Calculated properties

| formula | symmetry | case | theory | remark | result |
|---|---|---|---|---|---|
| clean Cu(111) surface | - | reaction Zr(NMe2)4 → Zr(NMe2)3* + NMe2* (Zr(NMe2)4 = tetrakis(dimethylamido)zirconium) at a full inhibitor layer of acetic acid (bound by AcOH → C2H3O2* + ½ H2; 6.7 per nm²), less one molecule per cell,, A = 1.48 nm² per cell | optB88-vdW//r2SCAN+rVV10 | not checked against measurements; a higher saddle may lie on the way; the inhibitors move aside, over an unknown barrier; the top may be a constrained point on the way into the layer | transition-state energy relative to the separated reactants -0.83 eV; activation barrier from the adsorbed state 0.17 eV; inhibitor-induced shift in transition-state energy (inhibited minus uninhibited surface, each at its best site) 0.25 eV |
| amorphous oxide of In and Ga in the atomic ratio 1:1 | - | O atom (bonded to 2 In and 1 Ga; to 3 In and 1 Ga without the defect; 3.76 Å from the defect) at interstitial H (charge +1; as a hydroxyl; nearest metals Ga at 2.4 Å, In at 2.7 Å, Ga at 2.8 Å, In at 2.9 Å and In at 3.1 Å) | LAK on r2SCAN geometries | such values missed their lab check; a learned potential made the glass; includes a lasting rearrangement of the glass | oxygen-17 quadrupolar coupling C_Q -2.83 MHz |
| isolated slab with 8 metal-atom layers built from bulk ferroelectric Pca21 Hf0.5Zr0.5O2 in the (101) orientation | - | P ∥ c, alt. Hf/Zr planes, F⁻ ads. on (+) face, O swapped for F on (−) face, 2 each per 37 Å² | HSE06 on r2SCAN+rVV10 geometries | not checked against measurements; includes the effect of the field from its faces' net charge; it may have no barrier to the lower form; only metastable | excess energy normalised to surface area, averaged over both sides, taking the crystal and free HF and H2O at 0 K as zero 0.725 J/m^2; energy with respect to the bulk monoclinic (P21/c) phase and isolated HF and H2O molecules at 0 K 274.7 meV per cation; energy change relative to the clean slab per surface charge pair added, with HF uptake and H2O release (negative if favourable) -2.459 eV |
| gaseous AlCl3(AsH3) | - | - | PBE0-D3(BJ) | - | Al-Cl internuclear separation (center-ligand) 2.102 Å; Al-As internuclear separation (center-ligand) 2.577 Å; central Al atomic charge from intrinsic atomic orbitals 0.86 e; q(Al) of the central atom from Bader analysis 2.40 e |
| interstitial H in amorphous InGaZnO4 of low density (5.53 g/cm³) | - | - | HISS | a learned potential made the glass; not checked against measurements; in r2SCAN it would probably ionise first at some sites | standard deviation of the minimum single-jump activation energy across sites (H hopping among metals, charge -1) 0.50 eV |
| native-oxide model for ruthenium consisting of a disordered RuO2 layer on Ru(0001) with 3.8 OH per square nanometre | - | reaction MoOCl4 → MoOCl3* + Cl*, A = 1.57 nm² per cell | optB88-vdW//r2SCAN+rVV10 | not checked against measurements; its electronic state is in doubt; one patch of a glass that a learned potential made | annealed-surface reaction energy, separated reactants to adsorbed products -1.83 eV |
| gas-phase reaction SiCl3CH2CHCH2 → SiCl3CHCHCH2 + H | - | - | r2SCAN+rVV10//PBE0-D3(BJ) | not checked against measurements | ΔH_r(T = 298 K) 332.3 kJ mol⁻¹ |
| CoSi | P213 | free-standing 0.66 nm thick (100) film, 12 atomic layers, both faces Co/Si-terminated and cut 0.87 Å above the next Co/Si layer, with 5.2 O atoms/nm² adsorbed in an ordered layer on the top face, 300 K, current along the less conductive in-plane <100> axis | r²SCAN | not checked against measurements; magnetic here, unlike the bulk, perhaps spuriously | ballistic conductance divided by width (G_b/W) 1.92 G₀/nm; ballistic Landauer conductance per cross-sectional area G/A 0.227 ×10¹⁵ S/m²; ballistic conductance per unit area relative to bulk 3.45; conductivity ratio σ/σ_bulk assuming equal, constant relaxation times 3.95; percentage of ballistic conductance carried by majority-spin electrons 57 % |
| HBr-adsorbed rutile TiO2(110) (surface density 7.8 HBr nm⁻², no preadsorbed species) | - | removal of one surface atom as TiBr4(g), surface area of 1.15 nm² per cell | HSE06//r2SCAN+rVV10 | not checked against measurements; an upper bound; sensitive to the slab's thickness | lowest removal energy found among the sites, with any ligands supplied by the surface 0.88 eV |
| the reaction AlF* → Al* + F* on Mo(111) | - | - | harmonic transition-state theory on RPBE//rev-vdW-DF2 | - | log10 of the forward rate coefficient in s⁻¹ at 200 °C 9.5; log10 of the forward rate coefficient in s⁻¹ at 300 °C 10.1; log10 of the forward rate coefficient in s⁻¹ at 400 °C 10.5; log10 of the backward rate constant in site⁻¹ s⁻¹ at 300 °C and unit coverages 10.2; log10 γ at 300 °C, γ = reaction probability per gas-surface collision 0.0 |
| single-silanol-terminated (101) surface of α-cristobalite SiO2 with a hydroxyl density of 4.9 nm⁻² | - | etch step (*O)GeF3 + HCl(g) → *OH + GeClF3(g) (HCl breaking the last Ge-O back bond; once the site has reacted with 2 HF; Ge in place of the reacting Si atom; the site also has a dative bond to *OH), simulation cell of 1.63 nm² | RPBE//r2SCAN+rVV10 | r2SCAN+rVV10 missed its lab check on barriers | activation energy from the adsorbed state 1.15 eV; transition-state energy relative to the separated reactants 1.11 eV; reverse barrier height measured from the adsorbed product state 1.90 eV |
| monoclinic HfO2 | P21/c | Fe at the Hf position (Fe_Hf), N↑ − N↓ equivalent to 5 μB at q = +1 and 4 μB at q = 0 | r²SCAN | the spin is unsure; one charge would lose its carrier to a band; the host also self-traps holes; from an extrapolated curve; such barriers missed their lab check, and real ones can be far lower | classical barrier for hole capture at charge state 0 (configuration-coordinate diagram) 0.20 eV; activation barrier for capture of a hole at charge 0, Marcus model 0.22 eV |